UAs (uranium arsenide) (P6$_{3}$/mmc), NiAs-type input structure | PBEsol | energy per atom referenced to the Pm-3m structure 71.85 meV/atom | Poisson's ratio from the Hill-averaged bulk and shear moduli 0.304 | v$_{L}$ (polycrystal) 3.535 km s⁻¹ | speed of sound (shear waves, polycrystal) 1.877 km s⁻¹ | elastic-constant Debye temperature T$_{D}$ 218.2 K
PbHfS$_{3}$ (lead hafnium sulfide) (Pnma) | r²SCAN | energy per atom referenced to the Pm-3m structure -199.3 meV/atom
LaSb (P63/mmc) | SCAN+rVV10 | energy per atom referenced to the Pm-3m structure 0.57 meV/atom
KTaO$_{3}$ (potassium tantalate) (Cmmm) | MS2 (remark: doubtful: it includes the strain energy of another functional's geometry) | energy per atom referenced to the Pm-3m structure 34.87 meV/atom